Calculated properties

[DFT-PBEsol] WMoRu6 [P-6m2], -1% biaxial strain in the (0001) plane: strain perpendicular to the (0001) plane = 0.634 %
[DFT-PBEsol] PbMgSeTe [P3m1, no. 156]: hole eff. mass (directional harmonic avg.) = 0.500 m0
[DFT-PBEsol] Ag₇In₅ [Imm2, no. 44], +2.4% uniaxial strain parallel to [100]: cell length a = 3.219 angstrom, cell parameter along the b axis = 27.63 angstrom, c = 5.192 angstrom, density ρ = 9.558 g/cm^3, mean nearest-neighbor separation = 2.881 angstrom, shortest Ag–X distance (X in the first shell) = 2.867 angstrom
[DFT-PBE] PbSi₃C₄ [P3m1, no. 156] (remark: doubtful: the gap is so narrow that the bands may be inverted): me* = 0.30 m0
[PET-OMat-S (machine-learned potential)] RuNi3Ge2Si2 [Pm]: lowest Γ-point phonon frequency excluding acoustic modes (imaginary reported as negative) = 113.6 cm-1
[MACE-MPA-0 (machine-learned potential)] HfGeO₄ [P4̄m2, no. 115]: lowest Γ-point phonon frequency excluding acoustic modes (imaginary reported as negative) = 37.39 cm-1
[MACE-MPA-0 (machine-learned potential)] Hf₅InN₆ [C2/m, no. 12]: Voigt–Reuss–Hill shear modulus = 98.20 GPa, Young's modulus E in the Hill approximation = 260.4 GPa, polycrystalline Poisson's ratio ν (Hill average) = 0.326, longitudinal acoustic velocity (polycrystalline average) = 5.468 km s⁻¹, transverse elastic wave velocity in the polycrystal = 2.777 km s⁻¹, θD from the mean sound velocity = 406.3 K
[DFT-PBE] ZrTiO₄ [I4̄m2, no. 119], under biaxial strain of -1% in the (001) plane: hole eff. mass (directional harmonic avg.) = 3.332 m0, energy relative to the unstrained structure = 1.946 meV atom⁻¹, ⟨σ∥⟩ (tension positive) = -2.345 GPa
[LDA (VWN)] L12 PdAu₃ [Pm3̄m, no. 221]: Fermi velocity averaged over the Fermi surface = 7.881 10⁵ m/s
[DFT (LDA)] Ni₇Ru [Im3̄m, no. 229]: mean density of states in a window of roughly ±0.2 eV centred on EF = 1.784 states/eV per atom, maximum spin magnetic moment on a single atom = 0.000 μB
[DFT-PBEsol] K₂AgCoF₆ [Fm3̄m, no. 225]: spin polarization ratio near the Fermi energy = -71.10 %, maximum spin magnetic moment on a single atom = 2.529 μB
[DFT-PBEsol] Nb2Cr2CN [P4mm], -1.5% biaxial strain in the (001) plane: mean atomic volume = 11 Å³/atom